Task: estimate the EAM (force field) result for CuPt4 [No. 87].
Answer: V/N 14.1 Å^3/atom

Q: What does DFT-HSE06 give for NbRh2Zn [No. 225]?
A: The density of states within about 0.2 eV of the Fermi energy is 0.540 states/eV per atom and the Fermi velocity averaged over the Fermi surface is 3.761 10⁵ m/s.

Task: estimate the PET-OMat-S (machine-learned potential) result for BaY2Ag3 [No. 123].
Answer: elastic constant C44 17.54 GPa, polycrystalline Poisson's ratio ν (Hill average) 0.312, longitudinal sound velocity v_l (polycrystalline) 3.294 km/s, polycrystalline transverse sound velocity 1.722 km/s and Debye temperature from elastic wave velocities 190.7 K

Q: What does DFT-HSE06 give for CdGa2GeAs4 [No. 121] (constrained to the CdGa2SnAs4 lattice)?
A: The calculated minimum vertical band gap is 0.367 eV.

Task: estimate the DFT-PBEsol result for V3Re [No. 65].
Answer: V/N 13.2 Å^3/atom

Task: estimate the MACE-MPA-0 (machine-learned potential) result for MgAs4O8 [No. 2] (remark: without LO-TO splitting).
Answer: maximum zone-center phonon frequency (no LO-TO splitting) 699 cm-1

Q: What does DFT-r2SCAN give for Cd3Zn5S5Se3 [No. 156]?
A: The frequency of the lowest Γ-point optical mode (negative values denote imaginary frequencies) is 23.45 cm-1, the ε_∞ (isotropic average) is 5.828 and the polarization-averaged long-wavelength refractive index is 2.414.

Q: What does DFT-HSE06 give for Ni5AuSn6 [R-3]?
A: The calculated E_gap is 0.00 eV.

Task: estimate the SevenNet-0 (machine-learned potential) result for Ag3BiS4 [I-42m] (remark: doubtful: it relaxed to a cell whose proportions differ from the given one's by over 8%).
Answer: elastic constant C44 8.52 GPa, polycrystalline Poisson's ratio ν (Hill average) 0.452, longitudinal sound velocity v_l (polycrystalline) 3.285 km/s, polycrystalline transverse sound velocity 0.969 km/s and Debye temperature from elastic wave velocities 112.0 K

Q: What does optB86b-vdW give for V2CSn [No. 166]?
A: The formation enthalpy is -0.39 eV per atom.

Q: What does r2SCAN+D3(BJ) give for ZnInGaSe2STe [No. 1] (remark: doubtful: it includes the strain energy of another functional's geometry)?
A: The formation enthalpy is -0.71 eV per atom.

Q: What does SevenNet-l3i5+D3(BJ) (machine-learned potential) give for BiPO2F6 [No. 2] (constrained to the SbPO2F6 lattice)?
A: The frequency of the lowest Γ-point optical mode (negative values denote imaginary frequencies) is 29.80 cm-1.